Simulation summary

We ran DFT-HSE06 on a Zr$_{\mathrm{Nb}}$ center (site 3 of 5) in Nb$_{2}$AsP [#5] (site fraction 1/16) (remark: doubtful: it includes the strain energy of another functional's geometry) and found that its energy of substitution is -0.30 eV.